{"formula": "Ni", "sg": "Fm-3m", "case": "Pd substituting for Ni, 1 in 27", "xc": "GGA-PBE", "D(E) averaged from about 0.4 eV below to about 0.4 eV above EF [states/eV per atom]": 1.532, "electron spin polarization in an energy window around EF [%]": -68.95, "net spin magnetization integrated over the cell [μB]": 17.25, "highest spin magnetic moment among all atomic sites [μB]": 0.671}
{"formula": "NbS₂ScSe₂", "sg": "P3m1, No. 156", "xc": "r2SCAN+rVV10", "remark": "doubtful", "D(E) averaged from about 0.4 eV below to about 0.4 eV above EF [states/eV per atom]": 0.715}
{"formula": "AsIn₂N", "sg": "R3m, No. 160", "case": "neutral vacancy on the As sublattice, simulation box of 28 atoms", "xc": "vdW-DF-cx", "D(E) averaged from about 0.4 eV below to about 0.4 eV above EF [states/eV per atom]": 0.140}
{"formula": "AlN₂Ti₆Tl", "sg": "Fm3̄m, No. 225", "xc": "GGA-PBEsol", "remark": "doubtful", "D(E) averaged from about 0.4 eV below to about 0.4 eV above EF [states/eV per atom]": 1.036}
{"formula": "ordered W₀.₅Mo₀.₅N", "sg": "P6₃/mmc, No. 194", "case": "neutral O at an interstitial site, simulation box of 32 atoms", "xc": "r²SCAN", "remark": "doubtful: the average over energy may be far from the value at the Fermi level itself, and can even change the other way", "D(E) averaged from about 0.4 eV below to about 0.4 eV above EF [states/eV per atom]": 0.322}
{"formula": "GeMoSi", "sg": "Pmn2₁, No. 31", "case": "neutral vacancy on the Ge sublattice (10-fold site), simulation box of 24 atoms", "xc": "GGA-PBE", "D(E) averaged from about 0.4 eV below to about 0.4 eV above EF [states/eV per atom]": 0.396}
{"formula": "Au3In2GaSb2", "sg": "Pmm2", "xc": "r²SCAN", "D(E) averaged from about 0.4 eV below to about 0.4 eV above EF [states/eV per atom]": 0.376}
{"formula": "PtSeTe", "sg": "P3m1", "case": "In substituting for Pt, 1 in 9", "xc": "r²SCAN", "D(E) averaged from about 0.4 eV below to about 0.4 eV above EF [states/eV per atom]": 0.203}
{"formula": "MoNbS₄", "sg": "P6̄m2, No. 187", "case": "Re on the Mo site, 1-in-4 doping, with +3% equibiaxial strain parallel to (0001)", "xc": "GFN1-xTB (tight binding)", "remark": "doubtful: it relaxed to a cell whose proportions differ from the given one's by over 8%", "D(E) averaged from about 0.4 eV below to about 0.4 eV above EF [states/eV per atom]": 0.626}
{"formula": "CoIrSi₂", "sg": "Pmn2₁, No. 31", "xc": "GGA-PBEsol", "D(E) averaged from about 0.4 eV below to about 0.4 eV above EF [states/eV per atom]": 0.417, "mixing energy relative to IrSi and CoSi in the Pnma structure [meV/atom]": 15.78}
{"formula": "C₂TaTi", "sg": "R3̄m, No. 166", "case": "W on the Ta site, 1-in-8 replacement", "xc": "GGA-PBEsol", "D(E) averaged from about 0.4 eV below to about 0.4 eV above EF [states/eV per atom]": 0.299}
{"formula": "Al₂C₃Ti₅ MAX phase", "case": "neutral O at an interstitial site, simulation box of 40 atoms", "xc": "DFT-LDA", "D(E) averaged from about 0.4 eV below to about 0.4 eV above EF [states/eV per atom]": 0.340}